Computed values

Crystal  Symmetry  System  Functional  Remark  Formation energy [eV per atom]  experimental value
HfZr<sub>2</sub>N<sub>3</sub>  P2<sub>1</sub>/m  -  PBE  -  -1.76  -
Ba<sub>2</sub>HF<sub>3</sub>  R3m  -  PET-MAD-S 1.6 (machine-learned potential)  -  -3.33  -
B2 MgLa  Pm-3m  -  PBE  -  -0.12  formation enthalpy = -24.3 kJ/mol (298 K)
Al4 Bi2 La1 O12 Sc1  P-42m  -  PBEsol  -  -2.74  -
WVSe<sub>4</sub>  -  nanosheet  PET-OMat-S (machine-learned potential)  -  -0.64  -
Fe<sub>4</sub>Co<sub>3</sub>NiAl<sub>8</sub>  Pm-3m  -  PBE  -  -0.48  -
LaFeSi  P4/nmm  -  PBEsol  -  -0.63  -
Bi<sub>3</sub>Sb<sub>3</sub>Se<sub>8</sub>S  -  nanosheet  PBE  -  -0.32  -
InGaAsBi  R3m  -  PBEsol  -  -0.07  -
BaCu<sub>2</sub>As<sub>2</sub>  I4/mmm  -  r2SCAN  -  -0.62  -
Au2AgSn  Cmcm  -  PET-OMAD-S (machine-learned potential)  -  -0.07  -
ZrTi3Cr2N6  P2/m  -  MACE-MPA-0 (machine-learned potential)  -  -1.29  -
Cd<sub>2</sub>Zn<sub>3</sub>S<sub>4</sub>Se  R3m  -  PET-OMat-S (machine-learned potential)  -  -0.70  -
GeSi3C3Sn  Cm  -  LDA  doubtful: it includes the strain energy of another functional's geometry  0.46  -
TaW<sub>3</sub>Se<sub>8</sub>  P-6m2  -  rev-vdW-DF2  doubtful: it includes the strain energy of another functional's geometry  -0.63  -
WMoO6  Pm  -  r2SCAN  doubtful: it includes the strain energy of another functional's geometry  -2.12  -
ReRu  R-3m  -  RPBE  doubtful: it includes the strain energy of another functional's geometry  0.07  -
TiSi2-type TiGe<sub>2</sub>  -  -  r2SCAN  doubtful: it includes the strain energy of another functional's geometry  -0.39  -
WMoVS<sub>6</sub>  Cm  -  r2SCAN+D3(BJ)  -  -1.03  -
CdZnSSe  R3m  -  r2SCAN  -  -0.80  -
Mo2CuNiAl8  P4/mmm  -  PBEsol  -  -0.23  -
CdZn<sub>5</sub>S<sub>3</sub>Se<sub>3</sub>  Cm  -  LDA  -  -0.72  -
low cristobalite (SiO<sub>2</sub>)  -  -  r2SCAN  -  -3.01  formation enthalpy = -215.95 kcal/mol (β-cristobalite, 298 K, low-temperature form, below 523 K)
Ca<sub>2</sub>PtZn  Amm2  -  BLYP  -  -0.87  -